InSiTe3 (P-31m), Re substituting for Si, 25% Re; rVV10; calculated E_LUMO − E_HOMO 0.000 eV
orthorhombic La₂Pd₄InAl₃ (C222); r2SCAN-L; near-Fermi-level density of states (DOS, window half-width ≈ 0.4 eV) 0.674 states/eV per atom
triclinic MnVP₂O₈F₂ (P1̄), neutral Va_P, 28 atoms per supercell; r2SCAN+rVV10 (remark: doubtful); net μ_spin per cell 3 μB; largest local spin magnetic moment μ_spin 2.185 μB
monoclinic RbMgMnCl₆ (C2), (100) surface, film 13.0 angstroms in thickness; r2SCAN+rVV10; largest local spin magnetic moment μ_spin 3.755 μB
tetragonal Ba₂HfO₄ (I4/mmm), (001) surface, film 20.0 angstroms in thickness; rVV10; electron affinity 1.42 eV
orthorhombic FeSeO₄ (Pmn2₁); DFT (PBEsol) (remark: not the ground state); calculated largest energy gap near the Fermi level 0.351 eV; calculated E_LUMO − E_HOMO 0.000 eV
BaAuNiSn₂, (100) slab, thickness t ≈ 9 Å (ordered-cell indices), Ge substitution at the outermost Sn sites; HSE06 hybrid DFT; calculated bandgap 0.00 eV
tetragonal Nb₆WPt (I4/mmm), (100) surface, film 9.2 angstroms in thickness; r2SCAN meta-GGA; near-Fermi-level density of states (DOS, window half-width ≈ 0.2 eV) 0.929 states/eV per atom
Cu3AsS2Se2 (Fmm2), Sn substituting for As, 1 in 4; PET-OMat-S (machine-learned potential); ΔE_sub -1.07 eV
hexagonal NiO₂ (P6₃mc), two-dimensional crystal, 2 layers thick; rVV10 (remark: doubtful: two programs disagree under rVV10); harmonic average of the effective mass of holes over crystal directions 2.905 m₀
beta-MoGe2 (I4/mmm), Hf substituting for Mo, 1 in 16; DFT (PBEsol); ΔE_sub -0.13 eV
monoclinic Ga₂AlN₂As (Pm), neutral Va_N (site 1 of 4), 24-atom host supercell, chemical potentials taken from the elemental phases; DFT-LDA (remark: doubtful: it includes the strain energy of another functional's geometry); E_form 2.45 eV